[r²SCAN+rVV10] Si(100)-2×1 fully terminated by H–Si–Si–H dimers, reaction Si-H* + ZrI4 → Si-ZrI3* + HI (ligand exchange on a hydrogen-ended surface), in-plane supercell area of 1.18 nm²: TS bond length of the new H-I bond = 1.84 Å, TS bond length of the new Zr-Si bond = 2.80 Å, TS bond length of the scissile Si-H bond = 1.91 Å, TS bond length of the scissile Zr-I bond = 3.94 Å